DFT results

According to r2SCAN+rVV10, the reaction O-H* + Hf(MeCp)2Me(OMe) → O-Hf(MeCp)2Me* + MeOH (Hf(MeCp)2Me(OMe) = methoxo(methyl)bis(methylcyclopentadienyl)hafnium) at a full inhibitor layer of (dimethylamino)trimethylsilane (bound by SiMe3(NMe2) + H* → SiC3H9* + C2H7N; 2.8 per nm²), less one molecule per cell, on amorphous SiO2 with 4.1 OH/nm² (1.45 nm² cell) (remark: not checked against measurements; an unconfirmed saddle; one patch of a glass that a learned potential made; the slab has a lower form) has a transition-state energy (relative to the separated reactants) of -0.26 eV, an activation barrier (from the adsorbed state) of 0.73 eV and a shift of the transition-state energy by the inhibitor (inhibited less uninhibited surface, each at its best site) of 0.54 eV.

According to HSE06 on r2SCAN geometries, an In atom (bonded to 5 O; 3.87 Å from the defect) at interstitial H (charge -1; as H on metal; nearest metals Ga at 1.7 Å, Zn at 1.7 Å, Ga at 3.0 Å, In at 3.3 Å and Ga at 3.4 Å) in a-InGaZnO4 (remark: such values missed their lab check, which had only other elements; a learned potential made the glass; the structure isn't a minimum in HSE06; usually not the lowest form at this charge) has a quadrupole coupling C_Q of ¹¹⁵In of -248 MHz.